Computed values

compound & space group & system & functional & lattice constant a [Å] & lattice constant b [Å] & lattice constant c [Å] & mean dopant–neighbour distance over the 4 closest atoms [Å] & volume change per atom [%] \\
\hline
strontium ruthenium cobalt germanide (Sr$_2$RuCo$_3$Ge$_4$) & C222, no. 21 & Al$_\text{Ge}$ center (next to 4 Co), substituted fraction x = 1/12 & r2SCAN & 5.774 & 5.776 & 10.77 & 2.362 & 0.284 \\